DFT results

compound & space group & case & method & remark & result \\
\hline
MgYRu & Cmcm, no. 63 & (0 1 0) surface plane, 4.5 Å thin film & GGA-PBEsol & - & mean NN distance 2.726 Å; film thickness measured between the outermost atomic centers 2.928 Å; shortest interatomic distance d$_{min}$ 2.471 Å \\
TaAsP & P2/m, no. 10 & (0 0 1) surface plane, 12.0 Å thin film & GGA-PBE & - & mean NN distance 2.499 Å; film thickness measured between the outermost atomic centers 10.30 Å; shortest interatomic distance d$_{min}$ 2.249 Å \\
B20 AuBe & - & (0 0 1) surface plane, 11.6 Å thin film & GGA-PBEsol & - & mean NN distance 2.396 Å; film thickness measured between the outermost atomic centers 9.943 Å; shortest interatomic distance d$_{min}$ 2.311 Å \\
Co & Fm-3m, no. 225 & (1 1 1) surface plane, 16.0 Å thin film & GGA-PBEsol & - & mean NN distance 2.415 Å; film thickness measured between the outermost atomic centers 13.93 Å; shortest interatomic distance d$_{min}$ 2.398 Å \\
ScP & P63/mmc & (11-20) surface, 7.4 Å film & GGA-PBEsol & - & mean NN distance 2.538 Å; film thickness measured between the outermost atomic centers 5.710 Å; shortest interatomic distance d$_{min}$ 2.511 Å \\
MnP-type PtGe & - & (1 0 0) surface plane, 5.8 Å thin film & GGA-PBE & - & mean NN distance 2.504 Å; film thickness measured between the outermost atomic centers 4.935 Å; shortest interatomic distance d$_{min}$ 2.493 Å \\
VMnAlB2 & Amm2 & (010) surface, 5.8 Å film & GGA-PBEsol & doubtful & mean NN distance 1.995 Å; film thickness measured between the outermost atomic centers 4.508 Å; shortest interatomic distance d$_{min}$ 1.711 Å \\
pyrite CuS$_{2}$ & - & (0 0 1) surface plane, 11.5 Å thin film & LDA & - & mean NN distance 2.139 Å; film thickness measured between the outermost atomic centers 9.675 Å; shortest interatomic distance d$_{min}$ 2.030 Å \\
IrO$_{2}$ & P4$_{2}$/mnm, no. 136 & (0 0 1) surface plane, 9.5 Å thin film & GGA-PBEsol & - & mean NN distance 1.927 Å; film thickness measured between the outermost atomic centers 7.946 Å; shortest interatomic distance d$_{min}$ 1.891 Å \\
HfWN2 & P-6m2 & (11-20) surface, 8.8 Å film & GGA-PBE & - & mean NN distance 2.129 Å; film thickness measured between the outermost atomic centers 7.553 Å; shortest interatomic distance d$_{min}$ 2.018 Å \\
CsCl-type CsI & Pm-3m, no. 221 & (1 1 0) surface plane, 13.2 Å thin film & GGA-PBE & - & mean NN distance 3.986 Å; film thickness measured between the outermost atomic centers 9.880 Å; shortest interatomic distance d$_{min}$ 3.964 Å \\
15R-ZnS & - & (11-20) surface plane, 3.8 Å thin film & GGA-PBE & - & mean NN distance 2.263 Å; film thickness measured between the outermost atomic centers 2.235 Å; shortest interatomic distance d$_{min}$ 2.263 Å \\
rhombohedral graphite (C) & R-3m & sheet, 2 layers & rev-vdW-DF2 & - & mean NN distance 1.423 Å; thickness d from the bottommost to the topmost atom 3.368 Å; mean layer spacing 3.368 Å \\
NiIn2 & I4/mcm & (101) surface, 6.3 Å film & GGA-PBE & - & mean NN distance 2.625 Å; film thickness measured between the outermost atomic centers 4.949 Å; shortest interatomic distance d$_{min}$ 2.592 Å \\
Fe2Ni & Immm & (010) surface, 5.1 Å film & GGA-PBEsol & - & mean NN distance 2.443 Å; film thickness measured between the outermost atomic centers 3.375 Å; shortest interatomic distance d$_{min}$ 2.426 Å \\
MoAs$_{2}$ & I4/mmm, no. 139 & (1 0 0) surface plane, 5.0 Å thin film & GGA-PBEsol & - & mean NN distance 2.450 Å; film thickness measured between the outermost atomic centers 3.649 Å; shortest interatomic distance d$_{min}$ 2.242 Å \\
InGaO$_{3}$ II & - & (10-10) surface plane, 5.8 Å thin film & GGA-PBEsol & - & mean NN distance 1.957 Å; film thickness measured between the outermost atomic centers 4.772 Å; shortest interatomic distance d$_{min}$ 1.820 Å \\
ferrite (Fe) & - & (0 0 1) surface plane, 17.0 Å thin film & GGA-PBE & - & mean NN distance 2.457 Å; film thickness measured between the outermost atomic centers 15.69 Å; shortest interatomic distance d$_{min}$ 2.448 Å \\
InGaS$_{3}$ & R32, no. 155 & (10-10) surface plane, 3.7 Å thin film & GGA-PBE & - & mean NN distance 2.394 Å; film thickness measured between the outermost atomic centers 2.821 Å; shortest interatomic distance d$_{min}$ 2.314 Å \\
Ta2O5 & Pmmn & (010) surface, 13.0 Å film & GGA-PBEsol & - & mean NN distance 1.929 Å; film thickness measured between the outermost atomic centers 10.99 Å; shortest interatomic distance d$_{min}$ 1.879 Å \\
hexagonal MoP & - & (11-20) surface plane, 6.4 Å thin film & GGA-PBEsol & - & mean NN distance 2.393 Å; film thickness measured between the outermost atomic centers 5.053 Å; shortest interatomic distance d$_{min}$ 2.360 Å \\
Mg$_{2}$CdZnO$_{4}$ & P4mm, no. 99 & (1 1 0) surface plane, 8.8 Å thin film & GGA-PBEsol & - & mean NN distance 2.097 Å; film thickness measured between the outermost atomic centers 7.081 Å; shortest interatomic distance d$_{min}$ 2.024 Å \\
TiMo & Cmmm, no. 65 & (0 1 0) surface plane, 9.3 Å thin film & GGA-PBE & - & mean NN distance 2.678 Å; film thickness measured between the outermost atomic centers 6.975 Å; shortest interatomic distance d$_{min}$ 2.676 Å \\
IrPtSi$_{2}$ & P2$_{1}$/m, no. 11 & (0 1 0) surface plane, 3.5 Å thin film & GGA-PBEsol & - & mean NN distance 2.350 Å; film thickness measured between the outermost atomic centers 2.427 Å; shortest interatomic distance d$_{min}$ 2.340 Å \\